Within r2SCAN+rVV10, the etch step (*Si)2(*SiCl)SiCl + H(g) → (*Si)(*SiCl)SiHCl + *Si• (H• breaking the Si-Si back bond) on Si(100)-(2×1) surface with every surface dimer terminated by one Cl per atom (1.18 nm² cell) (remark: the saddle may be that of another motion) is found to have a Si-H distance at the transition state (a bond that the reaction forms) of 3.75 Å, a Si-Si distance at the transition state (a bond that the reaction breaks) of 2.36 Å and a lower bound on the transition state's imaginary frequency of 86 cm-1.